{"formula": "a-SiO2 with a surface OH coverage of 4.1 per nm²", "case": "reaction O-H* + SiMe2(C2H4CF3)(NMe2) → O-SiMe2(C2H4CF3)* + HNMe2 (SiMe2(C2H4CF3)(NMe2) = (dimethylamino)dimethyl(3,3,3-trifluoropropyl)silane), cell footprint 1.45 nm², gas pressure set to 10 Pa", "xc": "transition-state theory on optB88-vdW//r²SCAN+rVV10", "remark": "not checked against measurements; one patch of a glass that a learned potential made; the slab has a lower form", "−k_B d ln k_des/d(1/T) of the gaseous product at 250 °C [eV]": 0.47, "log10 of the desorption rate constant of the gaseous product in s⁻¹ at 250 °C": 11.3}